Calculated properties

| crystal | space group | method | mixing enthalpy with respect to I4/mmm LaNi2Ge2 and I4/mmm LaNi2Si2 [meV per atom] |
|---|---|---|---|
| La2Ni4SiGe3 | Amm2 | GGA-PBEsol | -2.571 |